Computed values

(100)-oriented 180° domain boundary in polar orthorhombic ZrO2, space group Pca2_1, at +2% biaxial strain transverse to the polar axis, keeping the tetragonal pattern with the polar layers in register / HSE06 on r2SCAN+rVV10 geometries (remark: not checked against measurements) / γDW: 111.1 mJ/m² / areal energy barrier for the whole domain wall to move by one step, oxygen not leaving its cation tetrahedron: 77.8 mJ/m²
(010)-oriented 180° domain boundary in polar orthorhombic HfO2, space group Pca2_1, Pbca-like wall (tetragonal pattern reversed, polar layers in register), +2% biaxial strain across the polar axis / LDA on r2SCAN+rVV10 geometries (remark: not checked against measurements) / γDW: -6.3 mJ/m² / areal energy barrier for the whole domain wall to move by one step, oxygen not leaving its cation tetrahedron: 680.9 mJ/m²
(31-40) 180° domain wall in wurtzite AlN, IDB* structure, kink-kink separation 3.5 cells, kink-mediated wall motion using the existing kinks, ε_biax = +2% (⊥ polar axis) / r2SCAN+rVV10 (remark: not checked against measurements) / γDW: 257.7 mJ/m² / domain-wall motion barrier per unit wall area: 119.2 mJ/m² / Ec for barrierless motion of the whole domain wall (0 K): 23 MV/cm / polarization change from one side of the DW to the other: 251.0 μC/cm2